Simulation summary

Formula; System; Method; Remark; log₁₀ of the Arrhenius prefactor for desorption of the intact molecule, in s⁻¹, at 250 °C
a-SiO2 (4.1 OH/nm²); "bis(ethylcyclopentadienyl)ruthenium adsorbed on a full inhibitor layer of butylphosphonic acid (bound by BuPO3H2 + OH* → PC4H10O3* + H2O; 3.4 per nm²), less one molecule per cell,, 1.45 nm² cell"; transition-state theory on r²SCAN+rVV10; "not checked against measurements; one patch of a glass that a learned potential made; the slab has a lower form; with estimated vibrations"; 18.2